## IrSnTe (space group P21/c), -4.5% biaxial strain in the (001) plane
HISS+SOC results
computed minimum direct band gap: 1.348 eV
ΔE vs. the undeformed cell: 89.65 meV per atom
mean in-plane stress (negative in compression): -15.27 GPa

## Zr2CuPdAl2 (space group C2/m)
PBEsol+SOC results
density of states within about 0.2 eV of the Fermi energy: 1.211 states/eV per atom
highest spin moment of any atom: 0.009 Bohr magnetons

## YbHgSn (space group P63mc), under biaxial strain of -2% in the (0001) plane
HSE06 hybrid DFT results
ΔE vs. the undeformed cell: 9.203 meV per atom
mean in-plane stress (negative in compression): -2.863 GPa

## antiperovskite Mg3NAs, at a pressure of 2.5 GPa
r2SCAN meta-GGA results
computed minimum direct band gap: 2.055 eV

## Ni2Al (space group Cmc21)
r2SCAN+rVV10 results
mean atomic volume: 11.5 Å³/atom

## BaSrSn2N4 (space group I-4), +1% axial strain along [110] at fixed cross-section
vdW-DF-cx results
ΔE vs. the undeformed cell: 0.699 meV per atom
uniaxial tensile stress (negative in compression): 1.355 GPa

## GaAl3AsP2Sb (space group Amm2)
LDA+SOC results
remark: doubtful: it includes the strain energy of another functional's geometry
alloy formation enthalpy from the Amm2 parent compounds GaAl3As3Sb and GaAl3P3Sb: -2.910 meV per atom

## Ag3O (space group P-31m)
DFT (PBEsol) results
density of states within about 0.2 eV of the Fermi energy: 0.185 states/eV per atom

## HfTaMoRu (space group P4mm)
PBEsol+SOC results
density of states within about 0.2 eV of the Fermi energy: 0.742 states/eV per atom
average Fermi velocity: 3.941 10⁵ m/s

## Ga2InAsSb2 (space group Imm2)
r2SCAN+rVV10+SOC results
mean atomic volume: 28.4 Å³/atom

## Pb2Hg2STe3 (space group R3m)
DFT (PBEsol) results
crystal density: 6.992 g/cm3
mean nearest-neighbour distance: 2.828 Å
a: 4.422 Å
c: 51.77 Å
average Pb-site bond length (4 nearest neighbors): 3.097 Å

## Pb7Ge4Si (space group P3m1), with the lattice vectors of Sn7Ge4Si
r2SCAN meta-GGA results
remark: without LO-TO splitting
highest phonon wavenumber at q = 0 (without LO–TO splitting): 285 cm⁻¹

## InGa4PAs4 (space group R3m), at a pressure of 1 GPa
r2SCAN meta-GGA results
computed band-gap energy: 0.62 eV

## RbTlSiSe3 (space group P1)
r2SCAN meta-GGA results
mean atomic volume: 32.1 Å³/atom

## ZrTiNbN3 (space group P312)
HSE06 hybrid DFT results
computed band-gap energy: 0.00 eV

## PbSi5C6 (space group C222)
DFT-LDA results
mean atomic volume: 11.1 Å³/atom